First-principles data

Within DFT-PBEsol, Dy6Ni16Si7 (Fm-3m, No. 225) (remark: 4f moments left out) is found to have a magnetic moment per atom of 0.00 Bohr magnetons per atom.

Within r2SCAN+rVV10, KCuIn2S4 (I-42m, No. 121) is found to have a mass density of 3.79 g/cm^3 and an atomization energy per atom of 3.57 eV/atom.

Within DFT-r2SCAN, Na2NbF6 (P-31m, No. 162) is found to have a mass density of 3.48 g/cm^3, a ΔE vs. competing phases of 18 meV/atom and an atomization energy per atom of 4.74 eV/atom.

CaMg4O5 (C2/m, No. 12) was studied in DFT-r2SCAN, where its mass density equals 3.53 g/cm^3, its ΔE vs. competing phases equals 72 meV/atom and its atomization energy per atom equals 5.26 eV/atom.

Within DFT-PBEsol, TaNi12Ge3 (P4/mmm) is found to have a mass density of 10.23 g/cm^3, a ΔE vs. competing phases of 1 meV/atom and a N(EF) of 0.27 per eV per atom.

Sc3AlO6 (R3, No. 146) was studied in DFT-r2SCAN, where its energy gain on self-trapping of an excess electron equals 0.53 eV, its self-trapped electron level depth equals 1.47 eV and its depth of the small electron polaron state localised on scandium equals 1.47 eV.

Within DFT-r2SCAN, Sc2S3 (P-1) is found to have a magnetic moment per atom of 0.00 Bohr magnetons per atom.

Within DFT-r2SCAN, CsFe6Co14Ga10 (P-4m2, No. 115) is found to have a formation enthalpy of -0.19 eV/atom.

Within r2SCAN+rVV10, CsK5Mg6F18 (P4/mmm, No. 123) is found to have a mass density of 3.53 g/cm^3, a ΔE vs. competing phases of 10 meV/atom and an atomization energy per atom of 4.68 eV/atom.

a (101)-oriented CdF2·2H2O surface (I-4m2, No. 119) was studied in r2SCAN+rVV10, where its surface formation energy equals 0.44 J/m2.

MoCu2Zn6Sn7As16 (P-4, No. 81) was studied in r2SCAN+rVV10, where its average volume per atom equals 24.3 Å³/atom.

Ru3Ga2Sb5 (I4/mmm, No. 139) was studied in r2SCAN+rVV10, where its average volume per atom equals 19.6 Å³/atom.